At the r²SCAN level, Pd4Pt2Au3 [C2/m] shows an avg. Im ε_inter for λ from 800 to 2500 nm of 56.
According to r²SCAN, Sc2Zr [R32] has an avg. Im ε_inter for λ from 800 to 2500 nm of 32.
According to r²SCAN, Ga2Hf5N3 [R-3m] has an avg. Im ε_inter for λ from 800 to 2500 nm of 35.
According to r²SCAN+rVV10, HfPSe [P4/nmm] has an avg. Im ε_inter for λ from 800 to 2500 nm of 8.6.
According to r²SCAN, ZrTi2AuN [P4/mmm] has an avg. Im ε_inter for λ from 800 to 2500 nm of 28.
According to r²SCAN, Ba2Zn4GaSi3 [P-4m2] has an avg. Im ε_inter for λ from 800 to 2500 nm of 22.
At the r²SCAN level, half-Heusler MgAuSn [F-43m] shows an avg. Im ε_inter for λ from 800 to 2500 nm of 13.
According to r²SCAN, Sr2Ga7Ge [P-4m2] has an avg. Im ε_inter for λ from 800 to 2500 nm of 26.
According to r²SCAN, Ti2NiN [Cmcm] has an avg. Im ε_inter for λ from 800 to 2500 nm of 34.
At the r²SCAN+rVV10 level, SrAu2Sb2 [P4/nmm] shows an avg. Im ε_inter for λ from 800 to 2500 nm of 18.
According to r²SCAN, Zr5Co2Rh [I4/mcm] has an avg. Im ε_inter for λ from 800 to 2500 nm of 55.
According to r²SCAN, NbAs [Pnma] has an avg. Im ε_inter for λ from 800 to 2500 nm of 26.